| Formula | Symmetry | System | Functional | Remark | Result |
|---|---|---|---|---|---|
| clean Ir(111) | - | O atom (bonded to H and C, and to Ir of the surface) of intact adsorbed CF3COOH, coverage 0.98 × 10¹⁴ cm⁻² | RPBE ΔSCF on r2SCAN+rVV10 geometries | not checked against measurements | O 1s core-electron binding energy shift (ΔCEBE) from the O with bonded neighbours H and C in CF3COOH vapour, once the pre-adsorption work function is added to the surface value -3.54 eV |
| a-In–Ga–Zn–O with cation ratio In:Ga:Zn = 1:4:1 | - | O atom (of a hydroxyl; neighbours Ga at 1.96 Å (which has 5 O), In at 2.26 Å (6 O); H at 0.993 Å; 0.99 Å from the defect) at interstitial H (charge -1; as a hydroxyl; nearest metals Ga at 2.6 Å, In at 2.7 Å, In at 2.8 Å, In at 2.9 Å and Zn at 2.9 Å) | LAK ΔSCF on r2SCAN geometries | a learned potential made the glass; metals trap two of the electrons, and in HSE06 such forms are almost never as stable as charge +1; includes a lasting rearrangement of the glass; without the cell's charged background, about 0.2 eV higher per unit of positive charge | O 1s XPS binding energy shift vs. the mean over O atoms in the defect-free film 0.03 eV |
| amorphous InGaZnO4 of low density (4.75 g/cm³) | - | O atom (neighbours Ga at 1.83 Å (which has 4 O), Ga at 1.84 Å (4 O), Zn at 2.03 Å (4 O)), defect-free, quenched sample 2 | LAK ΔSCF on r2SCAN geometries | not checked against measurements; a learned potential made the glass | O 1s XPS binding energy shift vs. the mean over O atoms in the defect-free film 0.63 eV |
| bare α-Al2O3 (0001) substrate | - | O atom (bonded to C and Ti) of intact adsorbed Ti(OiPr)4, coverage 0.73 × 10¹⁴ cm⁻² | HSE06 ΔSCF on r2SCAN+rVV10 geometries | not checked against measurements | core-level O 1s binding-energy shift (relative to O bonded to C and Ti in gaseous Ti(OiPr)4) -0.32 eV |
| β-Ga2O3 | C2/m | Au dopant on a Ga site, charge 0, on the Ga site with 6 O at 1.94 to 2.07 Å, atom: O with 2 Ga at 1.86 to 1.98 Å and 1 Au at 2.02 Å, 2.0 Å from the defect | r2SCAN ΔSCF | such values missed their lab check | O 1s core-level shift relative to the same site in the perfect crystal 0.24 eV; O 1s core-level shift with respect to the site-averaged pristine bulk value 0.02 eV; initial-state contribution to the O 1s core-level shift relative to the same site in the perfect crystal 0.82 eV; ΔEB(O 1s) due to final-state effects (vs. the same site in the pristine host) -0.58 eV |
| cubic Y2O3 | Ia-3 | N on O's site next to interstitial H, charge 0, atom: O with 4 Y at 2.23 to 2.37 Å, 2.9 Å from the defect | r2SCAN ΔSCF | such values missed their lab check | ΔEB(O 1s) relative to the perfect crystal -0.09 eV; initial-state contribution to the O 1s core-level shift relative to the perfect crystal -0.05 eV; screening contribution to the O 1s binding-energy shift with respect to the pristine crystal -0.04 eV |
| Ru(0001)-(2×2) with 0.25 ML of O in hcp sites | - | O atom (in ClMoO2; bonded to Mo, and to Ru of the surface; one of 2 alike) of reacted MoO2Cl2 (split into ClMoO2 (on O and Ru) and Cl (on Ru)), coverage 0.99 × 10¹⁴ cm⁻² | r2SCAN ΔSCF on r2SCAN+rVV10 geometries | not checked against measurements; other products may be lower | O 1s BE shift (after adding the work function of the surface without adsorbates, reference: O attached to Mo in MoO2Cl2 vapor) -3.26 eV; initial-state part of BE(O 1s) + Φ(adsorbate-free surface) − BE(1s of Mo-bonded O in MoO2Cl2 gas) -0.34 eV; core-hole screening part of the O 1s CLS relative to O bonded to Mo in an isolated MoO2Cl2 molecule, with the pre-adsorption surface work function added to the binding energy -2.92 eV |
| monoclinic ZrO2 | P21/c | vacancy of O next to a vacancy of O, charge 0, on the O site with 4 Zr at 2.15 to 2.27 Å, atom: O with 4 Zr at 2.13 to 2.34 Å, 2.5 Å from the defect | PBEsol ΔSCF on r2SCAN geometries | such values missed their lab check | O 1s core-level shift relative to the same site in the perfect crystal 0.08 eV; O 1s core-level shift with respect to the site-averaged pristine bulk value 0.30 eV |
| wurtzite AlN | P63mc | interstitial O, charge 0, atom: O with 1 N at 1.47 Å and 2 Al at 1.73 to 1.83 Å, part of the defect | HSE06 ΔSCF on r2SCAN geometries | such values missed their lab check | O 1s XPS chemical shift vs. O on the N site (q = +1) -1.19 eV |
| monoclinic HfO2 | - | pair made of an interstitial H atom and a N dopant on an O site, charge +2, on the O site with 3 Hf at 2.04 to 2.14 Å, atom: O with 1 N at 1.49 Å and 3 Hf at 2.21 to 2.26 Å, 1.5 Å from the defect | HSE06 ΔSCF on r2SCAN geometries | such values missed their lab check | O 1s core-level shift relative to the same site in the perfect crystal 2.99 eV; O 1s core-level shift with respect to the site-averaged pristine bulk value 2.74 eV |
| amorphous HfO2 capacitor with TiN(001) electrodes and 5.2 excess O atoms per nm² | - | O atom (bonded to 1 Ti at 1.96 Å and 2 Hf at 2.09 to 2.24 Å; 2.3 Å from the defect's centre; 2.1 Å into the amorphous HfO2 from the electrode's outer plane) at an O vacancy (2.1 Å into the amorphous HfO2 from the electrode's outer plane) in a stack | PBEsol ΔSCF on r2SCAN geometries | atoms' shifts narrowly missed their lab check; one small model of the interface; the stack has a lower, rebuilt form | ΔEB(O 1s) relative to the same atom in the defect-free system 0.34 eV; initial-state component of the O 1s CLS vs. the same atom in the defect-free cell 0.23 eV; final-state contribution to the O 1s core-level shift relative to the same atom without the defect 0.11 eV |
| a-In–Ga–Zn–O with cation ratio In:Ga:Zn = 5:1:3 | - | O atom (of a hydroxyl; neighbours Zn at 2.01 Å (which has 4 O), In at 2.17 Å (5 O), In at 2.30 Å (6 O); H at 1.002 Å; 1.0 Å from the defect) at interstitial H (charge +1; as a hydroxyl; nearest metals Zn at 2.2 Å, Ga at 2.5 Å, In at 2.7 Å, In at 2.7 Å and In at 2.7 Å) | LAK ΔSCF on r2SCAN geometries | a learned potential made the glass; the structure isn't a minimum in HSE06; without the cell's charged background, about 0.2 eV higher per unit of positive charge | O 1s XPS binding energy shift vs. the mean over O atoms in the defect-free film 1.58 eV |